Simulation summary

compound  symmetry  system  method  remark  result
bare W(110)  -  (cyclopentadienyl)tris(dimethylamido)zirconium adsorbed on a full inhibitor layer of aniline (bound by aniline → C6H6N* + ½ H2; 2.0 per nm²), less one molecule per cell,, 1.48 nm² cell  transition-state theory on optB88-vdW//r2SCAN+rVV10  not checked against measurements; with estimated vibrations  Arrhenius activation energy of molecular desorption at 250 °C 1.44 eV; log10 of the rate constant for non-dissociative desorption in s⁻¹ at 150 °C 7.0; log10 of the rate constant for non-dissociative desorption in s⁻¹ at 250 °C 10.3; log10 of the rate constant for non-dissociative desorption in s⁻¹ at 350 °C 12.5
amorphous In-Ga-Zn-O (In:Ga:Zn = 2:1:2)  -  Zn atom (bonded to 4 O; 3.21 Å from the defect) at interstitial H (charge -1; as H on metal; nearest metals In at 1.8 Å, In at 2.0 Å, In at 3.0 Å, Ga at 3.0 Å and Zn at 3.2 Å)  LAK on r2SCAN geometries  such values missed their lab check; a learned potential made the glass; usually not the lowest form at this charge  ⁶⁷Zn quadrupolar coupling constant C_Q -17.9 MHz
thermal atomic layer deposition of Ru on Ru(0001) from RuF5 and SiH(CH3)3, with RuF5 dosed first  -  doses: 10 Pa for 2 s then 100 Pa for 10 s, with 5 s purges  a mean-field microkinetic model on rev-vdW-DF2 (worse than guessing on published processes)  this model missed its lab check; no growth of Ru, with solid C favoured; that may be false, as this functional puts deposition too far uphill  net Ru growth per cycle at 100 °C 0.00 atoms/nm²; net Ru growth per cycle at 200 °C 0.00 atoms/nm²; net Ru growth per cycle at 300 °C 0.00 atoms/nm²; net Ru growth per cycle at 400 °C 0.00 atoms/nm²
HF2⁻-mediated Si–O bond scission in aqueous Si(OH)3-OAl(OH)2(H2O) (a molecular model of aluminum silicate)  -  explicit solvation by 3 further H2O, 1 mol dm⁻³ etchant, by an associative mechanism  PBE0-D3(BJ)/SMD//B3LYP-D4  this method missed its lab check; the metal has fewer neighbors than in many solids, so may react far more easily than its film; the metal may hold too few waters; forms with a further bridge, which can be much lower, were left out  activation free energy at 25 °C (largest rise from the reactants or any earlier minimum) 57.2 kJ/mol; log10(k_Eyring/s⁻¹) per bond at 25 °C with 1 mol/L etchant 2.8
reaction Ir(cyclo[CCH2CH2CHCHCH2CH2CH])* → Ir* + cyclo[CCH2CH2CHCHCH2CH2CH]* on Si-terminated IrSi(011) (axes b < a < c)  -  -  rev-vdW-DF2  this method puts whole depositions too far uphill  Δ_rE for separately adsorbed species 1.58 eV
F–Se pair (neutral atoms, isolated)  -  lowest-lying state found, measured from the free-atom dissociation limit  scalar-relativistic r2SCAN  not checked against measurements  interaction energy ΔE_int at 0.15 Å 10196.3 eV; interaction energy ΔE_int at 0.2 Å 5878.1 eV; interaction energy ΔE_int at 0.25 Å 3775.4 eV; interaction energy ΔE_int at 0.3 Å 2489.8 eV; interaction energy ΔE_int at 0.35 Å 1688.4 eV; interaction energy ΔE_int at 0.4 Å 1180.1 eV
SiO2(101) (α-cristobalite, single SiOH: 4.9 nm⁻²)  -  C atom (in a molecule with no bond to the surface; bonded to 3 C and Ru; one of 3 alike) of intact adsorbed (2,4-dimethylpentadienyl)(ethylcyclopentadienyl)ruthenium, at a coverage of 0.61/nm²  HSE06 ΔSCF on r2SCAN+rVV10 geometries  its lab check passed, but had no case like this  C 1s binding energy (referenced to the vacuum level of the adsorbate-free surface, calibrated to one measured line) 290.53 eV
the gas-phase dissociative ionization e⁻ + BeCl2 → BeCl + Cl⁺ + 2 e⁻  -  -  B2GP-PLYP-D3(BJ)//ωB97X-D3(BJ)  not checked against measurements  reaction threshold energy from thermochemistry at 0 K 18.33 eV
InAs (space group F-43m) doped with 5.6×10²⁰ cm⁻³ Sn occupying 3.12% of the In sublattice  -  ordered doping with neutral centers, lattice parameters constrained to undoped r2SCAN+rVV10 values, excluding spin-orbit coupling  HSE06 on r2SCAN geometries  this method missed its lab check; the sampled k-points may miss some valleys  m*_opt (electrons) 0.237 m_0; Drude plasma frequency 1.80 eV
Ir  Fm-3m  interstitial O at the 1/2⟨110⟩ 60° dislocation, Burgers vector 1/2⟨110⟩, line along ⟨110⟩, glide plane (111), one defect per 8.1 Å of line  r2SCAN on PBEsol geometries  this method missed its lab check in other metals  defect–dislocation binding energy, positive for attraction 1.92 eV
layered hexagonal (held flat) AlN with Ga on 66.7% of the cation sites  -  stress-free, one quasi-random Ga32Al16N48 cell  GGA-PBEsol  -  unit-cell edge length a 3.304 Å; c-axis length 4.532 Å
bare (0001) surface of α-Al2O3  -  C atom (in C2H5Al; bonded to 2 H, C and Al) of reacted AlEt3 (split into C2H5Al (on O) and 2 × C2H5 (on Al)), at a coverage of 0.73/nm²  r2SCAN ΔSCF on r2SCAN+rVV10 geometries  not checked against measurements; other products may be lower  C 1s binding energy shift relative to C bonded to 2 H, C and Al in gas-phase triethylaluminum -1.28 eV; initial-state part of the C 1s shift (relative to C bonded to 2 H, C and Al in gaseous AlEt3) -0.39 eV; final-state (screening) part of the C 1s shift (relative to C bonded to 2 H, C and Al in gaseous AlEt3) -0.89 eV
the 180° domain wall on (100) in polar orthorhombic (Pca21) HfO2  -  with the tetragonal pattern reversed and the polar layers in register, at +1% biaxial strain across the polar axis  LDA on r2SCAN+rVV10 geometries  not checked against measurements  domain wall formation energy per unit area 288.5 mJ/m²; energy barrier for rigid translation of the entire wall by one step, O crossing the cation plane 33.9 mJ/m²
gaseous Co(allyl)⁻  -  quartet, anion of: (allyl)cobalt  ωB97X-D3(BJ)  a ground state's spin is unsure  zero-point energy E_ZP 1.832 eV
reaction Mo((CH3)3CN)* → Mo* + (CH3)3CN* on Si-terminated tetragonal MoSi2(112)  -  -  harmonic transition-state theory on optB88-vdW//rev-vdW-DF2  the same calculation in rev-vdW-DF2 missed its lab check on barriers; a much lower path may exist  log10 of the forward rate constant in s⁻¹ at 200 °C -4.4; log10 of the forward rate constant in s⁻¹ at 300 °C -1.4; log10 of the forward rate constant in s⁻¹ at 400 °C 0.7; log10(k_rev/s⁻¹) at 300 °C, per site at unit coverages 1.6
cyclo[CH(SiI2)CHCHCHCH] adsorbed on Ni/Si-terminated NiSi(010) (axes b < a < c)  -  -  RPBE//rev-vdW-DF2  the same calculation in rev-vdW-DF2 missed its lab check; a bond is so stretched that an adsorbate may be little more than its pieces  formation energy relative to HI(g), SiH4(g), CH4(g) and H2(g) 4.20 eV
the aqueous cleavage of the Ga-As bond of Ga(OH)2(H2O)-AsH2 (a cluster model of GaAs) by water  -  3 further explicit waters, in pure water, hydrolysis  r2SCAN-D4/SMD//B3LYP-D4  this method missed its lab check; rough, as its top isn't a saddle; the metal has fewer neighbors than in many solids, so may react far more easily than its film; the metal may hold too few waters; ωB97M-V's barriers on metals are below measured ones  activation free energy at 25 °C (largest rise from the reactants or any earlier minimum) 102.1 kJ/mol; decadic logarithm of the Eyring–Polanyi rate per bond in s⁻¹ at 25 °C in neat water -5.1
H-covered Ge(111)  -  reaction SiH2Cl2(g) + H* → SiH2Cl* + HCl(g) (exchange with a surface group; the two bonds swap partners) at a surface Ge atom, 1.25 nm² cell  transition-state theory on r2SCAN+rVV10  not checked against measurements  log10(rate/s⁻¹) per free site from the gas at 1 Torr, 300 °C -13.1; log10(rate/s⁻¹) per free site from the gas at 1 Torr, 400 °C -10.8; log10(rate/s⁻¹) per free site from the gas at 1 Torr, 500 °C -9.1; lg(k/s⁻¹), adsorbed state → TS, at 300 °C -3.9; lg(k/s⁻¹), adsorbed state → TS, at 400 °C -1.4
binding of CH3O3S⁻ to [Ti(OH)4(H2O)2] in water with uptake of one H⁺ to form [Ti(CH3O3S)(OH)3(H2O)2] and H2O  -  ligand, in any protonation state: methanesulfonate  ωB97M-V/SMD//B3LYP-D4 with 12 explicit outer waters  not checked against measurements, and ωB97M-V/SMD's mean absolute error on binding constants is 1.8 log units  base-10 logarithm of the equilibrium constant at 25 °C 6.9; standard free energy of reaction (ΔG°_r, 25 °C) -39.7 kJ/mol
gas-phase dissociative ionization e⁻ + SiMe2(NH2)2 → SiMe(NH2)2 + CH3⁺ + 2 e⁻  -  -  B2GP-PLYP-D3(BJ)//ωB97X-D3(BJ)  not checked against measurements  reaction threshold energy from thermochemistry at 0 K 13.64 eV
polar orthorhombic (Pca21) HfO2 with Sc on 12.5% of the cation sites and Ta on 12.5% of the cation sites  -  stress-free, one quasi-random Hf24Sc4Ta4O64 cell, uniform polarization reversal with the polar and spacer layers swapping roles  HSE06 on r2SCAN+rVV10 geometries  -  calculated VBM–CBM gap (at the transition state) 5.62 eV
BCl3 + SiH2Cl2 → BHCl2 + SiHCl3 (gas-phase ligand exchange)  -  -  CCSD(T)//ωB97X-D3(BJ)  not checked against measurements  enthalpy change from reactants to products at 298 K -21.2 kJ/mol
splitting of surface-bound CNH into surface-bound CN and one hydrogen adatom on the silicon/titanium-terminated (131) face of C54 TiSi2 (a-axis shortest, c-axis longest)  -  -  rev-vdW-DF2  -  d(N–H) at the transition state for the bond being cleaved 1.44 Å; modulus of the imaginary harmonic frequency of the transition structure on a rigid slab 1063 1/cm; q_ads(TS), net Bader charge -1.75 e; ZPE(TS) − ZPE(reactant state) -0.17 eV
gas-phase dissociation Hf(SMe)4 → Hf(SMe)3 + SMe  -  -  B2GP-PLYP-D3(BJ)//ωB97X-D3(BJ)  not checked against measurements  bond cleavage energy at 0 K 4.14 eV
Si(111), with one H on each top Si atom  -  etch step (*Si)Si(OH)3 + H2O(g) → *SiH + Si(OH)4(g) (H2O breaking the last Si-Si back bond; once the site has reacted with 2 H2O), 1.15 nm² cell  r2SCAN+rVV10  its k-points omit Γ, so the gap may be too wide; may include the relief of strain in an etched pit  E_HOMO of the reacted slab (E_vac = 0, any gas product removed) -5.07 eV; lowest unoccupied energy level of the slab relative to vacuum after the reaction step and removal of any gaseous product -3.58 eV
gaseous Zn(acac)2(CO)  -  acac: acetylacetonato  PBE0-D3(BJ)  -  molecular dipole moment 0.12 D; E_HOMO -6.66 eV; calculated frontier orbital energy gap 5.39 eV; zero-point energy (ZPE) 607.4 kJ/mol; entropy at 298 K and standard pressure 662 J/(mol K); harmonic frequency of the mode with the highest IR intensity 1645 1/cm
gaseous ZrI3  -  name: zirconium triiodide  CCSD(T)//ωB97X-D3(BJ)  -  vertical ionisation energy (VIE) 7.41 eV
Si(SiH3)(NH2)(OH)-H(aq)  -  before the bond indicated by the dash is attacked  B3LYP-D4/C-PCM  -  d(Si–H) for the bond to the leaving group 1.481 Å
vacancy-compensated Mg-doped Pca2₁ Hf0.5Zr0.5O2, Mg on 3.12% of cation sites and vacancies on 1.56% of O sites  -  Zr16Hf15MgO63 SQS (one configuration), (111) film, in-plane strain 0% biaxial, single domain, long axis labelled 1, polarization axis labelled 3 with its sense taken from the fluorite parent  r2SCAN+rVV10  not checked against measurements  piezoelectric constant e33 -1.36 C/m²; piezoelectric constant e31 -1.44 C/m²; piezoelectric constant e32 -1.58 C/m²; piezoelectric constant e15 -0.23 C/m²; piezoelectric constant e24 0.67 C/m²
amorphous In-Ga-Zn oxide (In:Ga:Zn = 5:1:6)  -  O atom (neighbours Zn at 2.03 Å (which has 4 O), In at 2.12 Å (6 O), Zn at 2.16 Å (5 O), In at 2.20 Å (5 O); H at 2.27 Å; 2.27 Å from the defect) at interstitial H (charge 0; as H on metal; nearest metals Zn at 1.8 Å, Zn at 1.9 Å, In at 2.1 Å, Zn at 2.1 Å and In at 3.2 Å)  HSE06 on r2SCAN geometries  a learned potential made the glass; the structure isn't a minimum in HSE06; this form is never the stable one in HSE06  ¹⁷O isotropic hyperfine coupling constant -30.2 MHz; principal ¹⁷O HFCC (smallest in magnitude) -7.9 MHz; ¹⁷O hyperfine tensor eigenvalue of second-largest magnitude -8.2 MHz; ¹⁷O hyperfine principal value (largest in magnitude) -74.6 MHz
gas-phase reaction TeCl(NMe2) → TeCl + NMe2  -  -  a collision-limit estimate on r2SCAN-D4//PBE0-D3(BJ)  not checked against measurements; spin-orbit coupling is treated only roughly  upper limit of log10 k∞ (k∞ in s⁻¹) at 200 °C -1.0; upper limit of log10 k∞ (k∞ in s⁻¹) at 300 °C 2.4; upper limit of log10 k∞ (k∞ in s⁻¹) at 400 °C 4.8
In–Sb bond cleavage in In(OH)2(H2O)-SbH2 (a cluster model of InSb) by OH⁻ in aqueous solution  -  hydrolytic pathway, 1 M etchant, 3 added explicit waters  PBE0-D3(BJ)/SMD//B3LYP-D4  this method missed its lab check; no saddle was found, so a constrained structure stands in for it; includes the metal's uptake of water; the metal may hold too few waters  ΔG(TS1) vs. separated reactants (In-O forms, In-Sb breaks, 25 °C) 66.9 kJ/mol